First-principles data

Q: What does rev-vdW-DF2 give for Rh(cyclo[CCHCHCHCH]) adsorbed on Al/Rh-terminated RhAl(110) precovered with 4.9 AlCl per nm² (slab cell with a surface area of 1.01 nm²) (remark: an adsorbed state may be short-lived)?
A: The minimum bond length from adsorbed-species rhodium to surface aluminum is 2.55 angstrom, the shortest adsorbate-surface Rh-Rh bond length is 2.91 angstrom, the minimum bond length from adsorbed-species carbon to surface rhodium is 2.07 angstrom, the maximum Rh–C bond distance in the adsorbate is 2.32 angstrom and the r$_{max}$(C–C), adsorbate-internal bonds is 1.46 angstrom.